NbW3Mo2 in Imma, (110) surface, 6.1 Å film by r2SCAN → electronic DOS in a window of about ±0.2 eV centered on the Fermi energy 0.919 states/eV per atom
intermetallic TaAl6, slab model of the (101) surface, around 8 Å thick, {771} surface in the parent cubic setting, substitutional In on the outermost Al sites by r2SCAN → electronic DOS in a window of about ±0.2 eV centered on the Fermi energy 0.499 states/eV per atom
Sn2InPd2RhY3(010) slab in Amm2, 6.6-Å-thick slab by r2SCAN (remark: doubtful) → electronic DOS in a window of about ±0.2 eV centered on the Fermi energy 0.461 states/eV per atom
orthorhombic CuSrO2(100) slab, 8.9-Å-thick slab by HISS → electronic DOS in a window of about ±0.2 eV centered on the Fermi energy 0.212 states/eV per atom
intermetallic Hf5Zn(010) slab in Cmmm, 6.5-Å-thick slab by HSE06 → electronic DOS in a window of about ±0.2 eV centered on the Fermi energy 1.336 states/eV per atom
intermetallic SrMgAgSn2(100) slab in I-4m2, 11.5-Å-thick slab by r2SCAN → electronic DOS in a window of about ±0.2 eV centered on the Fermi energy 0.295 states/eV per atom
Ti4C2PSe(11-20) slab in P-6m2, 8.0-Å-thick slab by r2SCAN → electronic DOS in a window of about ±0.2 eV centered on the Fermi energy 0.453 states/eV per atom
intermetallic Mg2ZrRh(110) slab in P4mm, 6.9-Å-thick slab by rMS-RPBEl → electronic DOS in a window of about ±0.2 eV centered on the Fermi energy 0.703 states/eV per atom
intermetallic V5Ru2(001) slab in C2/m, 13.1-Å-thick slab by r2SCAN+SOC → electronic DOS in a window of about ±0.2 eV centered on the Fermi energy 0.810 states/eV per atom
intermetallic TiNb(110) slab in I4/mmm, 4.9-Å-thick slab by HSE06 → electronic DOS in a window of about ±0.2 eV centered on the Fermi energy 1.022 states/eV per atom
intermetallic Fe2Ni3Cu(110) slab in P4/mmm, 5.3-Å-thick slab by r2SCAN → electronic DOS in a window of about ±0.2 eV centered on the Fermi energy 0.814 states/eV per atom, largest local magnetic moment (spin contribution) 3.269 Bohr magnetons
NiCu4, (110) film, about 8 Å thick ({210} on the underlying cubic axes) by vdW-DF-cx → electronic DOS in a window of about ±0.2 eV centered on the Fermi energy 0.489 states/eV per atom
Sc6GeS5(010) slab in C2/m, 16.5-Å-thick slab by r2SCAN → electronic DOS in a window of about ±0.2 eV centered on the Fermi energy 0.495 states/eV per atom
intermetallic TaRuCoZn(110) slab in F-43m, 12.7-Å-thick slab by PBEsol → electronic DOS in a window of about ±0.2 eV centered on the Fermi energy 0.538 states/eV per atom
intermetallic TaMo6(11-20) slab in R-3, 11.8-Å-thick slab by PBEsol → electronic DOS in a window of about ±0.2 eV centered on the Fermi energy 0.811 states/eV per atom
Zr5MoRh4 in P4/mmm, (110) surface, 9.3 Å film by r2SCAN+SOC (remark: doubtful) → electronic DOS in a window of about ±0.2 eV centered on the Fermi energy 0.714 states/eV per atom
intermetallic VNi(110) slab in P4/mmm, 8.8-Å-thick slab by HSE06 → electronic DOS in a window of about ±0.2 eV centered on the Fermi energy 0.769 states/eV per atom
intermetallic Ru3CuAl2(10-10) slab in P-3m1, 10.9-Å-thick slab by r2SCAN+D3(BJ)-ATM → electronic DOS in a window of about ±0.2 eV centered on the Fermi energy 0.793 states/eV per atom
Ti6Sn2O in Fm-3m, (111) surface, 19.1 Å film by PBEsol → electronic DOS in a window of about ±0.2 eV centered on the Fermi energy 1.254 states/eV per atom
manganese titanium sulfide (Mn2TiS4) in Cm by PBEsol → electronic DOS in a window of about ±0.2 eV centered on the Fermi energy 0.678 states/eV per atom, spin polarization around the Fermi energy -22.00 %, polycrystalline shear modulus in the Voigt-Reuss-Hill approximation 78.56 GPa, E_VRH 185.7 GPa, largest local magnetic moment (spin contribution) 1.447 Bohr magnetons, Poisson's ratio (Voigt–Reuss–Hill average) 0.182
intermetallic Ta2Nb(100) slab in I4/mmm, 8.2-Å-thick slab by PBEsol → electronic DOS in a window of about ±0.2 eV centered on the Fermi energy 0.910 states/eV per atom
strontium indium nitride (SrInN), slab model of the (100) surface, approximately 10 Å thick, indexed in the unit cell of the ordered structure by HSE06 → electronic DOS in a window of about ±0.2 eV centered on the Fermi energy 0.180 states/eV per atom
ZrReS4 in C2/m, sheet, 2 layers by BEEF-vdW → electronic DOS in a window of about ±0.2 eV centered on the Fermi energy 0.373 states/eV per atom
Ag8Cu in P-1, (001) surface, 18.3 Å film by vdW-DF3-opt1 → electronic DOS in a window of about ±0.2 eV centered on the Fermi energy 0.281 states/eV per atom